Simulation summary

According to r²SCAN, Sc2Se3 [R-3] has a bulk modulus divided by modulus of rigidity of 1.59, a vl of 4.76 km s⁻¹, a transverse speed of sound of 2.78 km s⁻¹, a mean acoustic wave velocity of 3.09 km s⁻¹, a Debye temperature of 316 K and a theoretical minimum κL of 0.68 W m⁻¹ K⁻¹.
At the r²SCAN level, Rh2CuInB [P4/mmm] (remark: metallic, and in good metals electrons carry most of the heat) shows a bulk modulus divided by modulus of rigidity of 2.74, a vl of 5.38 km s⁻¹, a transverse speed of sound of 2.67 km s⁻¹, a mean acoustic wave velocity of 2.99 km s⁻¹, a Debye temperature of 374 K and a theoretical minimum κL of 1.1 W m⁻¹ K⁻¹.